| crystal | symmetry | system | theory | result | experiment |
|---|---|---|---|---|---|
| Mg2CrRuO6 | R3, no. 146 | - | the RPA on the spins' coupling (on r²SCAN+U's orbitals) | lead of parallel spins by the RPA -77 meV per magnetic atom; coupling across one anion by the RPA -12.9 meV | - |
| LiBe2BO4 | Pmn21 | - | r2SCAN meta-GGA | bulk modulus 199 GPa | - |
| CoInO3 | P6_3mc, no. 186 | - | r²SCAN+U | formation energy -1.47 eV per atom | - |
| KFePdF6 | I4/mmm, no. 139 | - | r²SCAN+U | volume 15.2 Å³ per atom | - |
| Au2IrO3 | P6/mmm, no. 191 | - | r2SCAN meta-GGA | net magnetic moment 0.00 μB per atom | - |
| PdGaF7 | Imma, no. 74 | - | r²SCAN+rVV10 | net magnetic moment 0.00 μB per atom | - |
| Cu2IrO5 | P-1, no. 2 | - | r2SCAN meta-GGA | formation energy -0.68 eV per atom | - |
| MgPNS2 | I41cd | - | PET-MAD, harmonic, on a structure that the potential relaxed and DFT didn't | lowest optical phonon at Γ (negative if imaginary) by a learned potential 63 cm⁻¹; highest phonon at Γ without the LO shift by a learned potential 1133 cm⁻¹; lowest phonon among the waves that double the cell (negative if imaginary) by a learned potential 43 cm⁻¹; most imaginary phonon (negative, or 0 if there is none) by a learned potential 0 cm⁻¹; top of the phonon spectrum by a learned potential 1156 cm⁻¹; mean phonon frequency by a learned potential 367 cm⁻¹ | - |
| Co3Rh | P6_3/mmc, no. 194 | - | r2SCAN meta-GGA | volume 11.6 Å³ per atom | - |
| BeSiO3 | C2/m, no. 12 | - | r2SCAN meta-GGA | volume 7.6 Å³ per atom | - |
| Mn4Zn5Ga | P4/m | - | r2SCAN meta-GGA | shear modulus 53 GPa; Young's modulus 133 GPa | - |
| Be2C | Fm-3m | - | r2SCAN meta-GGA | formation energy -0.29 eV per atom | formation enthalpy -27.96 kcal/mol, or -0.4042 eV/atom (298.15 K) |
| HfTa2O7 | P6_3/m, no. 176 | - | r²SCAN+rVV10 | formation energy -3.20 eV per atom | - |
| CaRuSb2Te6 | Pmn21 | - | r2SCAN meta-GGA | density 6.09 g/cm³; energy above competing phases 85 meV/atom; cohesive energy 3.19 eV/atom; states at Fermi level 0.17 per eV per atom | - |
| LiSr4CuNi2N4 (100) surface | Fmmm, no. 69 | treated as non-magnetic | r2SCAN meta-GGA | surface energy 1.02 J/m² | - |
| Ni5N | I4/m | (121) surface, no spin | r2SCAN meta-GGA | work function 5.34 eV | - |